Computed values

formula  space group  case  functional  remark  result  lab value
Sr3LaZnRuO8  Amm2  -  DFT-r2SCAN  -  ΔH$_{f}$ -2.58 eV/atom  -
double perovskite La$_{2}$NiTiO$_{6}$  -  neutral oxygen-site vacancy  r²SCAN+U  -  total magnetic moment change ΔM upon vacancy formation 0.00 μB  -
VCoB$_{3}$  Cmcm  -  r²SCAN+rVV10  -  net magnetization 0.00 Bohr magnetons per atom  -
K$_{2}$Ag$_{2}$GeSe$_{4}$  Fddd  -  DFT-r2SCAN  -  net magnetization 0.00 Bohr magnetons per atom  -
CaPd2Si2  I4/mmm  -  RPBE  −1.12 eV on another face  RPBE ΔE$_{ads}$(*S) -1.827 eV  -
AgCuSnTe$_{3}$  P2$_{1}$/m  (001) surface plane  the study of adsorption in HSE06 (starting from r²SCAN+rVV10's structures)  at this coverage  COOH adsorption energy (HSE06) 0.01 eV  -
orthorhombic SrPbO3  Pnma  -  DFT-PBEsol  -  D$_{calc}$ 7.75 g/cm3; formation energy with respect to competing phases -9 meV per atom  density = 7.79 g/cm³ (orthorhombic distorted perovskite)
Ba3NiRu2O9  P63/mmc  -  DFT-r2SCAN  -  bulk elastic modulus 122 GPa  -
CuGa$_{2}$AsSe$_{2}$  I$\bar{4}$m2  -  r²SCAN+rVV10  -  equilibrium crystal shape (ECS) elongation 1; Wulff shape flatness 1.42; fraction of the Wulff shape covered by the predominant {hkl} family 50 %; area-weighted mean surface energy from the Wulff construction 0.63 J/m²; nanoparticle formation energy (size 5 nm) -0.393 eV/atom; particle sphericity from the Wulff construction 0.90  -
Hg$_{2}$Nb$_{2}$O$_{7}$ pyrochlore  -  -  DFT-HSE06  -  calculated direct band gap 2.63 eV; bandgap calculated with spin–orbit coupling (SOC) 1.97 eV  band gap = 1.8 eV (n-type electrode)
Sc$_{18}$Mo$_{2}$SeO$_{36}$  P$\bar{3}$  (0001) surface plane  DFT-r2SCAN  -  surface energy per unit area 0.83 J/m²  -
Cd$_{2}$GeP$_{4}$  Pnma  -  DFT-r2SCAN  -  D$_{calc}$ 4.56 g/cm3; formation energy with respect to competing phases 31 meV per atom; cohesive energy per atom 2.95 eV/atom  -
CaTmIn6  P4/mmm  -  DFT-r2SCAN  -  average volume per atom 24.7 Å³ per atom  -
Tl$_{2}$NpF$_{6}$  Cmcm  -  DFT-r2SCAN  -  D$_{calc}$ 8.05 g/cm3; formation energy with respect to competing phases -2 meV per atom; cohesive energy per atom 4.64 eV/atom  -
calcium dodecaboride  Fm$\bar{3}$m  (110) surface plane  r²SCAN+rVV10  -  E$_{vac}$ − E$_{F}$ 3.83 eV  -
BaSb$_{2}$Se$_{4}$  P2$_{1}$/c  -  r²SCAN+rVV10  -  D$_{calc}$ 5.59 g/cm3; formation energy with respect to competing phases -19 meV per atom; cohesive energy per atom 3.60 eV/atom  -